When the etch step CCl4(g) → CCl3 (near the surface, with no covalent bond to it) + Cl (on 1 Zn), where the CCl3 is held as a cation (CCl4 breaking its C-Cl bond) on sphalerite-type ZnS(110), clean surface (simulation cell with a 1.22 nm² cross-section parallel to the surface) is calculated with r2SCAN+rVV10 (remark: the saddle may be that of another motion), the interatomic Cl-C distance in the activated complex (bond cleaved by the reaction) is 3.74 Å and the lower limit of the imaginary vibrational frequency at the transition state is 28 1/cm.
When gaseous TeMeCl (name: chloro(methyl)tellurium) is calculated with binary-encounter-Bethe (BEB) theory on G0W0 levels//ωB97X-D3(BJ) (remark: not checked against measurements), the Maxwellian-averaged ionization rate coefficient at an electron temperature of 2 eV is 7.2e-16 m³/s, the Maxwellian-averaged ionization rate coefficient at an electron temperature of 3 eV is 4.5e-15 m³/s, the Maxwellian-averaged ionization rate coefficient at an electron temperature of 5 eV is 2.4e-14 m³/s and the Maxwellian-averaged ionization rate coefficient at an electron temperature of 10 eV is 1e-13 m³/s.
We ran HSE06 on r2SCAN geometries on an O atom (bonded to 1 In, 2 Ga and 1 Zn; 2.37 Å from the defect) at interstitial H (charge -1; as a hydroxyl; nearest metals Ga at 2.3 Å, Ga at 2.5 Å, Ga at 2.5 Å, Ga at 2.6 Å and Ga at 2.7 Å) in amorphous multicomponent oxide with In, Ga and Zn cations in a mole ratio of 1:4:1 (remark: such values missed their lab check; a learned potential made the glass; it may ionize in a larger cell; metals trap two of the electrons, and in HSE06 such forms are almost never as stable as charge +1) and found that its C_Q (e²qQ/h) of ¹⁷O is 3.42 MHz.
When the reaction of the F⁻ anion with SiF3–OSiH3 (model compound for SiO2) that cleaves the Si–O linkage in water (extra explicit waters: 2, etchant: 1 M, mechanism: associative) is calculated with r2SCAN-D4/SMD//B3LYP-D4 (remark: this method missed its lab check; no saddle was found, so a constrained structure stands in for it), the relative Gibbs energy of TS1 (Si-F formation, 25 °C, separated reactants taken as zero) is 21.3 kJ mol⁻¹.
We ran r2SCAN+rVV10//rev-vdW-DF2 on the elementary step Al(C2H5)3(ads) + ZrCl4(ads) → Al(C2H5)3Cl(ads) + ZrCl3(ads) on Al-terminated D0_23 ZrAl3(110) (remark: the same calculation in rev-vdW-DF2 missed its lab check; further bonds break past the saddle) and found that its E_act vs. separately adsorbed reactants is 1.66 eV.
We ran optB86b-vdW on r2SCAN geometries on vacancy-mediated Nb diffusion in cubic nickel monoaluminide in #221 (on the Al sublattice, in a pair with one Al vacancy) (remark: not checked against measurements; an upper bound; activation energies built on it missed their lab check) and found that its barrier to long-range 3D migration is 1.89 eV and its maximum saddle-point energy of the dopant-moving jumps, with the lowest dopant–vacancy pair as zero is 1.68 eV.
When a freestanding [10-10]-oriented nanowire, 0.62 nm in diameter, of trigonal Cu2Al3 in #164 (15 atoms/cell, cell formula Al9Cu6) is calculated with DFT (r2SCAN) (remark: not checked against measurements; magnetic here, unlike the bulk, perhaps spuriously), the excess energy with respect to bulk at 0 K is 0.902 eV/atom and the excess energy per unit nominal surface area at 0 K is 1.56 J m⁻².
When the band of the antisymmetric Si-H stretch of SiH2 bonded to Ge and Si (one mode per cell) at the reacting site after the step Si2H6(g) → Si2H5* + H* (at neighbouring atoms of two dimers in one row (bare Si and bare Ge)) on clean Si(001)-2×1 (2.4 nm² cell) is calculated with rev-vdW-DF2 (remark: not checked against measurements; the product may have lower forms), the IR band intensity per simulation cell (electric field along the surface normal) is 0.3 km/mol.
When boundary diffusion of interstitial N along the [001]-axis Σ5 (310) symmetric tilt grain boundary in CsCl-type RhAl is calculated with RPBE (remark: not checked against measurements), the segregation energy relative to the same defect in bulk RhAl (negative = favourable) is -2.44 eV.
When Ru deposition on an Ru(0001) substrate by thermal ALD with sequential exposures to Ru(PF3)5 and then N2O (doses: 10 Pa for 2 s then 100 Pa for 10 s, with 5 s purges) is calculated with a mean-field microkinetic model on optB88-vdW//rev-vdW-DF2 (worse than guessing on published processes) (remark: this model missed its lab check), the ALD window lower temperature limit, 50–400 °C scan is 250 °C.
When W_C in diamond (carbon) (charge 0, spin 1, about Td symmetry, nucleus: C with 4 C at 1.52 to 1.55 Å, 3.94 Å from the atom with the most spin, mean of 12 alike) is calculated with r2SCAN on HSE06 geometries, the ∫(ρ↑ − ρ↓) dV over the atom's Voronoi cell is 0.004 electrons.
We ran PBE0-D3(BJ)/SMD//B3LYP-D4 on the aqueous cleavage of the Ge-Ge bond of GeH2(GeH3)-GeH3 (a cluster model of germanium) by water (4 further explicit waters, in pure water, direct path with no adduct) (remark: this method missed its lab check; the change with temperature is unreliable; ωB97M-V's barriers for Ge and SiGe are far above those from measured etch rates) and found that its log10(k_Eyring/s⁻¹) per bond at 80 °C in pure water is -13.1 and its log10(k_Eyring/s⁻¹) per bond at 160 °C in pure water is -9.9.
We ran r2SCAN on HSE06 geometries on the Mg_Ga–Mg_Ga center in gallium mononitride (charge -1, spin 1/2, about Cs symmetry, nucleus: Ga with 4 N at 1.93 to 1.96 Å, 4.96 Å from the atom with the most spin, mean of 2 alike) and found that its ⁶⁹Ga quadrupolar coupling constant CQ is -5.72 MHz and its ∫(ρ↑ − ρ↓) dV over the atom's Voronoi cell is 0.001 electrons.
When an S vacancy near the interface of amorphous SiO2 on single-layer MoS2 (1.5 Å into the monolayer MoS2 from interface 2, total charge +1, reaction: H in the S vacancy → the vacancy + H on a nearby anion) is calculated with r2SCAN+rVV10 (remark: one path at one site in one model; may include a change elsewhere in the stack; only H's modes are counted; not checked against measurements), the zero-point vibrational energy (ZPVE) correction to the forward barrier height, with H is 0.017 eV, the zero-point energy of the transition state minus that of the reactant state, with deuterium is 0.012 eV, the ZPE correction to the reverse activation energy (H) is -0.108 eV, the zero-point correction to the reverse barrier with deuterium is -0.076 eV, the ΔE_ZPE (reaction, H) is 0.125 eV and the zero-point vibrational energy (ZPVE) correction to the energy of reaction, deuterium case is 0.088 eV.
When the etch step (*O)2SiF2 + HF(g) + H2O(g) → (*O)SiF3 + *OH + H2O(g) (HF breaking the Si-O back bond, with H2O as the proton's relay) on α-quartz SiO2(0001) surface with 9.7 F atoms/nm² (computational cell spanning 1.44 nm² in the surface plane) is calculated with transition-state theory on HSE06-D3(BJ)//r2SCAN+rVV10 (remark: r2SCAN+rVV10 missed its lab check on barriers; a barrierless path may exist; the saddle may be that of another motion), the log base 10 of the per-second reaction rate constant of the adsorbed species at 25 °C is -3.9, the log base 10 of the per-second reaction rate constant of the adsorbed species at 250 °C is 2.2 and the log base 10 of the per-second reaction rate constant of the adsorbed species at 600 °C is 5.3.
When a surface O atom (bonded to 3 Zr, and to Hf of the adsorbate; 0.8 Å below the adsorbate-free surface's top heavy atom) beside intact adsorbed HfCp(NMe2)3 on hydroxylated monoclinic ZrO2(-111), with 4.5 bridging OH per nm² (coverage 0.75 per nm²) is calculated with r2SCAN+rVV10 (remark: partly dissociated, with a bond stretched by over 18%; at best metastable, as a reacted form is lower; a bond of the surface opens), the smallest bond length d(O–Zr) is 2.20 Å, the d_max(O–Zr) is 2.32 Å and the O–Hf bond length to the adsorbate is 2.34 Å.
When wurtzite-type Al0.67Sc0.33N with zinc substituted on 2.08% and silicon on 2.08% of the cation sites (no applied stress, one quasirandom Al30Sc16SiZnN48 supercell, single-domain homogeneous reversal by way of the h-BN-type structure) is calculated with r2SCAN+rVV10 (remark: this method missed its lab check; real films switch at far lower fields), the forward intrinsic coercive field (maximum-slope estimate from the switching path) is 12.6 MV/cm and the intrinsic coercive field for backward switching, from the steepest slope of the energy path is 11.9 MV/cm.
We ran ωB97X-D3(BJ) on the complex of Zr(SiHCl2)F3 with HF resulting from gas-phase silyl group transfer between ZrF4 and SiH2Cl2 (total electron spin 0) and found that its S_rel (298 K, 1 bar, separated reactants as zero) is -134.5 J/(mol K) and its total Hirshfeld charge of the reactant 1 fragment is -0.08 e.
When an Rh atom inserted into amorphous As2Se3 (charge state +1, averaged over the lowest-energy site in each cell) is calculated with DFT (r2SCAN) (remark: this method missed its lab check; a learned potential made the glass; the guest binds to a flaw of the glass in some cells), the separation of the rhodium atom from its closest neighbor is 2.40 Å.
When F_Te in hexagonal molybdenum(IV) telluride is calculated with DD-RSH-CAM (remark: this method missed its lab check), the most positive stable charge state is 1 e and the lowest stable defect charge state is 0.00 e.
We ran DFT-PBEsol on Mn3 cluster on Mo(110) (most favorable adsorption geometry found, cluster unreacted with the surface) (remark: the same calculation in r2SCAN+rVV10 missed its lab check; its magnetic state differs between methods) and found that its island binding energy per atom with respect to well-separated adatoms (> 0 if bound) is 0.29 eV, its energy required to detach a single atom from the cluster onto the bare surface as an isolated adatom is 0.50 eV and its mean adsorption energy per atom relative to free atoms (positive = exothermic) is 3.99 eV.
We ran r2SCAN ΔSCF on r2SCAN+rVV10 geometries on a Ru atom (in a molecule with no bond to the surface; bonded to 10 C) of intact adsorbed (2,4-dimethylpentadienyl)(ethylcyclopentadienyl)ruthenium on α-Al2O3 (0001) (hydroxylated, bridging OH: 15.3 nm⁻²) (adsorbate coverage of 0.73 per nm²) (remark: its lab check passed, but had no case like this; its calibration, in a metal, may not carry over; less sure for a transition metal in a compound) and found that its Ru 3d5/2 BE (vs. E_vac of the adsorbate-free surface, one-point calibration to experiment) is 284.80 eV.
When an N atom (bonded to 3 Si) of intact adsorbed trisilylamine on fluorinated monoclinic HfO2(-111), with 18.3 F per nm² (coverage 0.76 per nm²) is calculated with r2SCAN+rVV10 (remark: the surface is metastable, as it has a lower form; a bond of the surface opens), the smallest bond length d(N–Si) is 1.70 Å, the d_max(N–Si) is 1.75 Å and the z − z(top heavy atom of the adsorbate-free surface) is 2.1 Å.
When Pt_Si + H near the SiO2/Si(001) interface (model 3) (in the silicon, 3.4 Å away from interface 1) is calculated with hybrid DFT (HSE06) (remark: one site in one model; not checked against measurements), the passivation energy E_pass vs. molecular H2 (EF = Ev + Eg/2 of Si, exothermic if negative) is -0.03 eV.